First-principles data

the gas-phase dissociation CFI2⁻ → CI2 + F⁻ was studied in ωB97M-V//ωB97X-D3(BJ) (remark: not checked against measurements), where its dissociation energy D_0 equals 3.51 eV.
the gas-phase dissociation CrO2(NH2)2⁻ → CrO(NH2)2 + O⁻ was studied in ωB97M-V//ωB97X-D3(BJ) (remark: not checked against measurements; unsure, as CCSD(T) disagrees; the double hybrid and the other functionals disagree), where its dissociation energy D_0 equals 5.14 eV.
Within ωB97M-V//ωB97X-D3(BJ), S atom loss from gas-phase FeS2⁻ to give FeS⁻ (remark: not checked against measurements; unsure, as CCSD(T) disagrees; a ground state's spin is unsure) is found to have a dissociation energy D_0 of 4.51 eV.
the gas-phase dissociation LaMe3⁻ → LaMe2 + CH3⁻ was studied in ωB97M-V//ωB97X-D3(BJ) (remark: not checked against measurements), where its dissociation energy D_0 equals 3.35 eV.
Within ωB97M-V//ωB97X-D3(BJ), removal of a neutral NO fragment from Co(CO)2(NO)(N2)⁺ in vacuum to leave Co(CO)2(N2)⁺ (remark: not checked against measurements; spin-contaminated) is found to have a dissociation energy D_0 of 0.86 eV.
the RuBr2 + Br⁺ dissociation channel of isolated RuBr3⁺ was studied in ωB97M-V//ωB97X-D3(BJ) (remark: not checked against measurements; a ground state's spin is unsure), where its dissociation energy D_0 equals 4.18 eV.
the dissociation of OsS3⁻ into OsS2 and S⁻ in the gas phase was studied in ωB97M-V//ωB97X-D3(BJ) (remark: not checked against measurements), where its dissociation energy D_0 equals 5.26 eV.
Within ωB97M-V//ωB97X-D3(BJ), the gas-phase dissociation [(TaCl5)2]⁻ → TaCl5⁻ + TaCl5 (remark: not checked against measurements) is found to have a dissociation energy D_0 of 1.32 eV.
the gas-phase dissociation GeCl3(NMe2)⁺ → GeCl2(NMe2)⁺ + Cl was studied in ωB97M-V//ωB97X-D3(BJ) (remark: not checked against measurements), where its dissociation energy D_0 equals 2.69 eV.
Within ωB97M-V//ωB97X-D3(BJ), the gas-phase dissociation MnCp⁺ → Mn + Cp⁺ (remark: not checked against measurements; unsure, as CCSD(T) disagrees) is found to have a dissociation energy D_0 of 3.90 eV.
the gas-phase dissociation BuPO3H2⁻ → CH3CH2CH2CH2P(O)OH + OH⁻ (parent molecule: butylphosphonic acid) was studied in ωB97M-V//ωB97X-D3(BJ) (remark: not checked against measurements; more diffuse functions might bind the anion more; the ion is at best metastable), where its dissociation energy D_0 equals 3.02 eV.
Within ωB97M-V//ωB97X-D3(BJ), the gas-phase dissociation SiEt⁺ → Si⁺ + C2H5 (remark: not checked against measurements) is found to have a dissociation energy D_0 of 4.16 eV.